First-principles data

r²SCAN predicts that GaBAs2 in P3m1 has a unit-cell parameter a of 3.698 Å and a length of lattice vector c of 18.35 Å.
r2SCAN+rVV10 predicts that P substituting for S (2-fold site) in PtGeS2Se in C2/m (12.5% P) has a unit-cell parameter a of 14.36 Å, a cell length b of 3.542 Å, a length of lattice vector c of 9.391 Å, a ⟨d⟩ from the doped site to its 2 NNs of 2.314 Å and a relative change in volume per atom of -0.240 %.
r²SCAN gives Mn substituting for Co in Fe2CoNi9 in P4/mmm (1 in 4) a unit-cell parameter a of 3.516 Å, a length of lattice vector c of 10.51 Å, a ⟨d⟩ from the doped site to its 12 NNs of 2.506 Å and a relative change in volume per atom of 0.496 %.
r²SCAN gives Nb$_{9}$NiPt$_{17}$ in Imm2 a unit-cell parameter a of 8.400 Å, a cell length b of 11.88 Å and a length of lattice vector c of 8.488 Å.
HSE predicts that a $\mathrm{Zn_{Cd}}$ center (site 4 of 6) in Cd$_{6}$HgSe$_{7}$ in R3m (substitution level 1/18) has a unit-cell parameter a of 4.334 Å, a length of lattice vector c of 74.26 Å, a ⟨d⟩ from the doped site to its 4 NNs of 2.505 Å and a relative change in volume per atom of -1.047 %.
r²SCAN gives a $\mathrm{I_{Te}}$ center (site 1 of 2) in Al$_{2}$Cu$_{2}$SeTe$_{3}$ in C2 (doped with 16.7% iodine) a unit-cell parameter a of 13.16 Å, a cell length b of 6.005 Å, a length of lattice vector c of 5.989 Å, a ⟨d⟩ from the doped site to its 4 NNs of 2.801 Å and a relative change in volume per atom of 2.559 %.
GGA-PBEsol gives ILiNi$_{2}$O$_{6}$ in R3 a unit-cell parameter a of 5.077 Å and a length of lattice vector c of 13.83 Å.
GGA-PBEsol predicts that a $\mathrm{Cd_{Al}}$ center in gadolinium orthoaluminate perovskite in Pnma (substitution level 1/8) has a unit-cell parameter a of 5.441 Å, a cell length b of 7.499 Å, a length of lattice vector c of 5.269 Å, a ⟨d⟩ from the doped site to its 6 NNs of 2.141 Å and a relative change in volume per atom of 4.275 %.
r²SCAN gives S$_{3}$Se$_{2}$TeZn$_{6}$ in P3m1 a unit-cell parameter a of 3.961 Å and a length of lattice vector c of 19.45 Å.
r²SCAN predicts that Ge$_{2}$IrLaSi in I4mm has a unit-cell parameter a of 4.413 Å, a length of lattice vector c of 9.938 Å, a ρ of 8.656 g/cm^3, a mean NN distance of 2.560 Å and a shortest nearest-neighbor distance of 2.316 Å.
GGA-PBEsol gives Ge$_{5}$Sn in P$\bar{3}$m1 a unit-cell parameter a of 4.101 Å and a length of lattice vector c of 20.40 Å.
r2SCAN+rVV10 predicts that GeS (germanium(II) sulfide) in P2$_{1}$/m has a unit-cell parameter a of 4.351 Å, a cell length b of 3.640 Å, a length of lattice vector c of 5.623 Å and an angle β between the conventional lattice vectors a and c of 111.2 °.
r²SCAN gives a $\mathrm{Ru_{Ge}}$ center in inverse Heusler CoFe$_{2}$Ge (substitution level 1/8) a unit-cell parameter a of 5.713 Å, a ⟨d⟩ from the doped site to its 8 NNs of 2.482 Å and a relative change in volume per atom of 1.253 %.
r²SCAN predicts that La$_{3}$STe$_{2}$ in P$\bar{3}$m1 has a unit-cell parameter a of 4.401 Å, a length of lattice vector c of 11.14 Å, a ρ of 6.254 g/cm^3, a mean NN distance of 3.101 Å and a shortest nearest-neighbor distance of 2.971 Å.
GGA-PBEsol gives BPt$_{4}$U in P6/mmm a unit-cell parameter a of 5.351 Å and a length of lattice vector c of 7.657 Å.
HSE predicts that CdHgZn2S4 in Pm has a unit-cell parameter a of 6.910 Å, a cell length b of 3.994 Å and a length of lattice vector c of 6.980 Å.